a-SiO2 with a free-OH surface coverage of 1.4 groups/nm², etch step (*O)3Si(OH) + HF(g) + HF(g) → (*O)3SiF + HF(g) + H2O(g) (HF replacing OH, with a second HF as the proton's relay), initial coordination shell of the reacting Si: 4 O at 1.62, 1.64, 1.64 and 1.66 Å, scissile bond 1.62 Å, supercell area 1.45 nm²
functional: r2SCAN+rVV10
remark: this method missed its lab check on barriers; one patch of a glass that a learned potential made; one site of one small amorphous model; other bonds change too; the surface is metastable, as it has a lower form
energy barrier from the adsorbed reactants to the transition state: 0.96 eV

alpha-Al2O3, Hf_{Al}-Si_{Al}, charge -1, spin 1/2, about C3 symmetry, nucleus: Hf with 6 O at 1.99 to 2.22 Å, part of the defect, 2.66 Å from the atom with the most spin
functional: PBEsol on HSE06 geometries
remark: this charge is never the stable one; the isotropic part lacks core polarization
¹⁷⁷Hf Fermi contact hyperfine interaction: 27.7 MHz
¹⁷⁷Hf anisotropic hyperfine parameter b (A∥ = a + 2b): 2.31 MHz

rhombohedral GeTe in R3m, no. 160, polar rhombohedral phase, tension in the [2-1-13] direction, other stresses zero
functional: HSE06 on r2SCAN geometries
remark: on a coarse k-mesh that may miss the band edges
band-gap energy at the highest point of the r2SCAN stress–strain curve: 0.68 eV

the gas-phase dissociative ionization e⁻ + In(NMe2)3 → In(NMe2)2 + NMe2⁺ (rearranged) + 2 e⁻
functional: r2SCAN-D4//ωB97X-D3(BJ)
remark: not checked against measurements
thermochemical onset at 0 K: 7.88 eV

atomic hydrogen adsorbed on the Al-terminated (100) surface of RuAl with 5.6 preadsorbed iodine atoms per nm², supercell area of 1.07 nm²
functional: rev-vdW-DF2
smallest bond length between H of the adsorbate and Ru of the surface: 1.66 Å

gas-phase reaction HfF4 + CH3SH → Hf(CH3S)F3 + HF
functional: collision-limit rate theory on PW6B95-D3(BJ)//ωB97X-D3(BJ)
remark: the same calculation in ωB97M-V missed its lab check on rates; no saddle was found, and the real rate may be far lower
base-10 logarithm of an upper limit to the limiting high-pressure rate constant k∞ in cm³ molecule⁻¹ s⁻¹ at 100 °C: -22.4
base-10 logarithm of an upper limit to the limiting high-pressure rate constant k∞ in cm³ molecule⁻¹ s⁻¹ at 200 °C: -19.7
base-10 logarithm of an upper limit to the limiting high-pressure rate constant k∞ in cm³ molecule⁻¹ s⁻¹ at 300 °C: -17.9
base-10 logarithm of an upper limit to the limiting high-pressure rate constant k∞ in cm³ molecule⁻¹ s⁻¹ at 400 °C: -16.6

elementary step CHCHCCHCHCHCCH* + * → CHCCHCHCHCCH* + CH* on Rh(100)
functional: rev-vdW-DF2
remark: this method missed its lab check
intrinsic activation energy of the surface step, from the adsorbed reactant: 1.14 eV

amorphous indium-gallium oxide (3:1 In:Ga), O atom (neighbours Ga at 1.91 Å (which has 5 O), In at 2.07 Å (5 O), In at 2.17 Å (5 O); 2.17 Å from the defect) at an O vacancy (charge 0; the missing O was bonded to 3 In and 1 Ga; nearest metals In at 1.8 Å, In at 2.0 Å, Ga at 2.1 Å, In at 2.7 Å and Ga at 3.7 Å)
functional: LAK with a full core hole on r2SCAN geometries
remark: such values missed their lab check; a learned potential made the glass; it may ionize in a larger cell
O K-edge XAS onset shift vs. the same atom in the defect-free structure: -0.33 eV
change in oxygen K-edge X-ray absorption centroid energy from that of the same atom without the defect: -0.45 eV